Calculated properties

crystal & symmetry & case & functional & remark & result \\
\hline
Zr3W2 & I4/mmm & - & revTPSS & doubtful: it includes the strain energy of another functional's geometry & enthalpy of formation 0.23 eV atom⁻¹ \\
rhombohedral Bi & R-3m & -1.6% biaxial strain in the (11-20) plane & r²SCAN & - & lowest zone-centre optic mode frequency (negative when imaginary) 83.71 cm⁻¹ \\
CsBaHgSb & F-43m & - & GGA-PBEsol & - & calculated direct band gap 1.040 eV \\
CV$_2$ & P-3m1 & ε_[11-20] = -2.4%, uniaxial & HSE & - & lowest zone-centre optic mode frequency (negative when imaginary) 223.4 cm⁻¹ \\
RuPdAs & P4/nmm & - & SOGGA11 & - & calculated energy band gap 0.00 eV \\
MgCd2CoO4 & R3m & - & DFT-LDA & not the ground state; doubtful: it includes the strain energy of another functional's geometry & enthalpy of formation -1.35 eV atom⁻¹ \\
Mg$_2$CdHg$_4$S$_7$ & R3m & under biaxial strain of +0.5% in the (0001) plane & r²SCAN & - & calculated direct band gap 0.527 eV \\
NaSrSb & F-43m & - & SCAN & - & enthalpy of formation -0.90 eV atom⁻¹ \\
CsNbO$_3$ & R3m & - & MS-PBEl & doubtful & direction-averaged hole mass m$_h$ (harmonic mean) 2.633 m_e \\
Sr3Ga2SnGe & Imm2 & - & r²SCAN & - & enthalpy of formation -0.70 eV atom⁻¹ \\
YRuSi & P4/nmm & using the YNiSi cell parameters & HSE & - & density of states N(E) averaged over approximately E$_F$ ± 0.2 eV 0.485 states/eV per atom \\
GaAl$_3$P$_2$Sb$_2$ & P-4m2 & - & rev-vdW-DF2 & - & calculated direct band gap 0.790 eV \\